| Crystal | Symmetry | System | Functional | Remark | Result |
|---|---|---|---|---|---|
| MgLaNO | Pca21 | point defect Mg(La) (q = 0), calculated in a cell of 32 atoms | HSE06 | doubtful | total spin magnetic moment of the cell 1 μB |
| GaAl3B2As6 | P3m1 | point defect Ge(As) (site 3 of 6), site fraction 1/24 | HSE06 | doubtful | total spin magnetic moment of the cell 0.000 μB; max. atomic spin moment m_s 0.000 μB |
| Bi4Si3O12 | I-43d | Mg substituting for Si, 1 in 6 | PBEsol | - | total spin magnetic moment of the cell 1.999 μB; max. atomic spin moment m_s 0.118 μB |
| BeAg2GeSe4 | I-4 | point defect Bi(Se), site fraction 1/16 | PBEsol | doubtful | total spin magnetic moment of the cell 0.119 μB; max. atomic spin moment m_s 0.022 μB |
| orthorhombic perovskite strontium hafnium oxide | Pnma | point defect Mg(Hf), site fraction 1/8 | r²SCAN+rVV10 | - | total spin magnetic moment of the cell 2 μB; max. atomic spin moment m_s 0.320 μB |
| Sn3Si3N8 | C2 | point defect V(Sn) (q = 0) (site 2 of 2), calculated in a cell of 28 atoms | PBEsol+SOC | - | total spin magnetic moment of the cell 4 μB; max. atomic spin moment m_s 0.513 μB; largest single-atom μ_orb (magnitude) 0.003 μB |
| BaBi2Al2O7 | R32 | Sn substituting for Bi, 1 in 8 | PBEsol | - | total spin magnetic moment of the cell 1 μB; max. atomic spin moment m_s 0.117 μB |
| Ba3Sn2O7 | I4/mmm | Nb substituting for Sn, 1 in 4 | r²SCAN+rVV10 | doubtful: the moment doesn't fit the electron count, so bands are partly filled on this k-mesh | total spin magnetic moment of the cell 0.875 μB; max. atomic spin moment m_s 0.461 μB |
| Ca3V2O8 | C2/m | W substituting for V, 1 in 8 | MVS | - | total spin magnetic moment of the cell 0.991 μB; max. atomic spin moment m_s 0.743 μB |
| SrHOI | P63mc | point defect S(I), site fraction 1/8 | LDA | doubtful: the moment doesn't fit the electron count, so bands are partly filled on this k-mesh | total spin magnetic moment of the cell 0.899 μB; max. atomic spin moment m_s 0.635 μB |
| Fe4CoGa | P4/mmm | point defect Zn(Ga), site fraction 1/4 | PBEsol | doubtful | total spin magnetic moment of the cell 42.17 μB |
| AlSeO4F | P-1 | neutral Al vacancy (site 1 of 2), 28-atom cell | r2SCAN | - | total spin magnetic moment of the cell 3 μB; max. atomic spin moment m_s 0.539 μB |
| YZn3N3 | P63/mmc | point defect Si(N) (6-fold site), 16.7% Si doping | HSE12s | doubtful | total spin magnetic moment of the cell 0.125 μB; max. atomic spin moment m_s 0.063 μB |
| CrTi2ZrN4 | P4/mmm | Hf substituting for Zr, 1 in 4 | HSE06 | - | total spin magnetic moment of the cell 8.066 μB; max. atomic spin moment m_s 2.646 μB |
| beta-bismuth orthotantalate | - | point defect C(O) (site 2 of 8), 6.25% C doping | r²SCAN+rVV10 | - | total spin magnetic moment of the cell 2 μB; max. atomic spin moment m_s 1.147 μB |
| orthorhombic diantimony trisulfide | - | point defect Mn(Sb) (5-fold site), site fraction 1/16 | rVV10 | - | total spin magnetic moment of the cell 4 μB; max. atomic spin moment m_s 3.464 μB |
| MgCd2ZnO4 | Cm | point defect V(Cd) (q = 0) (site 4 of 4), calculated in a cell of 32 atoms | LDA | - | total spin magnetic moment of the cell 2 μB; max. atomic spin moment m_s 0.386 μB |
| UOTe | P4/nmm | N substituting for O, 1 in 8 | r2SCAN | - | total spin magnetic moment of the cell 15.12 μB; max. atomic spin moment m_s 2.076 μB |
| SrBi2O4 | C2/m | Pd substituting for Bi (site 2 of 2), 1 in 8 | optPBE-vdW | - | total spin magnetic moment of the cell 0.999 μB; max. atomic spin moment m_s 0.401 μB |
| Hf2TiSiO8 | I-4m2 | point defect In(Si), site fraction 1/4 | LDA | doubtful: the moment doesn't fit the electron count, so bands are partly filled on this k-mesh | total spin magnetic moment of the cell 0.661 μB; max. atomic spin moment m_s 0.057 μB |
| 8H-zinc monosulfide | - | point defect Nb(Zn) (site 2 of 4), site fraction 1/24 | PBEsol | doubtful: the moment doesn't fit the electron count, so bands are partly filled on this k-mesh | total spin magnetic moment of the cell 1.5 μB; max. atomic spin moment m_s 0.799 μB |
| YGa6AlN8 | P-42m | point defect V(N) (q = 0) (next to 3 Ga and 1 Y), calculated in a cell of 32 atoms | optPBE-vdW | doubtful | total spin magnetic moment of the cell 0.405 μB; max. atomic spin moment m_s 0.075 μB |
| hafnium trisulphide | P21/m | point defect Ru(S) (site 2 of 3), 16.7% Ru doping | vdW-DF2 | doubtful: the moment doesn't fit the electron count, so bands are partly filled on this k-mesh | total spin magnetic moment of the cell 0.932 μB; max. atomic spin moment m_s 0.722 μB |
| Ra2ZrSnO6 | Fm-3m | point defect V(Zr) (q = 0), calculated in a cell of 40 atoms | HSE06 | - | total spin magnetic moment of the cell 4 μB; max. atomic spin moment m_s 0.301 μB |
| Hf3ZrS3Se5 | P1 | point defect I(Se) (site 1 of 5), site fraction 1/10 | B3LYP | doubtful | total spin magnetic moment of the cell 0.496 μB; max. atomic spin moment m_s 0.084 μB |
| Li2NiO3 | C2/m | point defect Cu(Ni), site fraction 1/8 | TASK | - | total spin magnetic moment of the cell 0.983 μB; max. atomic spin moment m_s 0.413 μB |
| Rb3IrO4 | I4/mmm | point defect Cl(O), 6.25% Cl doping | r2SCAN | - | total spin magnetic moment of the cell 7.079 μB; max. atomic spin moment m_s 0.796 μB |
| In2PSb | Pm | point defect V(P) (q = 0) (site 1 of 3), calculated in a cell of 24 atoms | r²SCAN+rVV10 | doubtful | total spin magnetic moment of the cell 0.110 μB; max. atomic spin moment m_s 0.010 μB |
| InSiTe3 | P-31m | point defect W(In), site fraction 1/6 | rev-vdW-DF2 | doubtful: the moment doesn't fit the electron count, so bands are partly filled on this k-mesh | total spin magnetic moment of the cell 2.739 μB; max. atomic spin moment m_s 1.547 μB |
| Ba3HfSn2O9 | P-3m1 | point defect Bi(Sn), 25% Bi doping | WC | doubtful | total spin magnetic moment of the cell 0.440 μB; max. atomic spin moment m_s 0.057 μB |
| Ti2GeO6 | C2/c | point defect Al(Ge), site fraction 1/4 | r2SCAN | - | total spin magnetic moment of the cell 1 μB; max. atomic spin moment m_s 0.185 μB |
| VTeSe4 | C2/m | Bi substituting for Te, 1 in 6 | HSE06+D3(BJ) | - | total spin magnetic moment of the cell 6.538 μB; max. atomic spin moment m_s 1.708 μB |